First-principles data

When interstitial I in W (Im-3m) (most stable site, I next to 9 W, host W displaced off the lattice sites, I taken from HI with release of H2) is calculated with r²SCAN (remark: not checked against measurements; the small cell strains the interstitial, raising its energy), the heat of solution without zero-point correction is 14.81 eV and the E_sol (with ZPE) is 14.84 eV.
When F occupying the oxygen site in amorphous 5:1:6 In-Ga-Zn oxide (fourfold oxygen site, Zn–O bonds of 1.91, 1.93, 1.94 and 1.98 Å before substitution, ε_F at the CBM, ½F2 and ½O2 as references) is calculated with HSE06 (remark: a learned potential made the glass; not checked against measurements; one site in one model), the E^f (q = +1) is -1.01 eV.
When CuBe2 (Fd-3m) ((001) top surface, current along [110], single crystal with fully diffuse surfaces) is calculated with r²SCAN + a Boltzmann size-effect model (remark: not checked against measurements; its bulk resistivity comes from a calculation that missed its lab check), the thin-film resistivity at 295 K and 5 nm thickness is 17.2 uOhm cm, the thin-film resistivity at 295 K and 10 nm thickness is 11.4 uOhm cm and the thin-film resistivity at 295 K and 20 nm thickness is 8.19 uOhm cm.
When gaseous GeH2F (name: fluorogermyl radical) is calculated with ωB97X-D3(BJ), the zero-point energy E_ZP is 0.441 eV.
When Ag on Al's site in TiAlN2 (I41/amd) (an ordered alloy) is calculated with r²SCAN (remark: not checked against measurements), the Ag impurity formation energy, referenced to bulk Ag and bulk Al is 5.31 eV.
When LaNi2Al3 (Cmcm, No. 63) (r2SCAN-relaxed structure, c < b < a) is calculated with LAK, the resistivity–mean free path product for transport along a, constant-λ approximation is 15.7 ×10⁻¹⁶ Ω m², the b-axis ρ₀λ figure of merit in the constant-mean-free-path approximation is 21.3 ×10⁻¹⁶ Ω m², the (ρ₀λ)_c, constant mean free path is 25.8 ×10⁻¹⁶ Ω m² and the resistivity-mean free path product ρλ in the constant-λ approximation (from the orientationally averaged conductivity) is 20.1 ×10⁻¹⁶ Ω m².
When the etch step (*O)3Si(OH) + HF(g) → (*O)3SiF + H2O(g) (HF replacing OH) on amorphous SiO2 slab with an areal density of 4.1 OH per nm² (Si site with initial Si–O bond lengths of 1.59, 1.61, 1.64 and 1.65 Å, cell area 1.45 nm²) is calculated with r²SCAN+rVV10 (remark: one patch of a glass that a learned potential made; one site of one small amorphous model; the surface is metastable, as it has a lower form), the silicon-fluorine distance in the transition-state geometry, for the bond that forms is 1.97 angstrom, the oxygen-hydrogen distance in the transition-state geometry, for the bond that forms is 1.14 angstrom, the F-H separation at the saddle point (bond broken in the reaction) is 1.24 angstrom, the Si-O separation at the saddle point (bond broken in the reaction) is 1.73 angstrom and the lower bound on the imaginary-mode wavenumber of the transition state is 608 cm⁻¹.
When CH on the Si/Ti-terminated C54 TiSi2(131) surface (a < b < c setting) is calculated with rev-vdW-DF2 (remark: this method missed its lab check), the energy of formation from CH4(g) and H2(g) is 0.79 eV.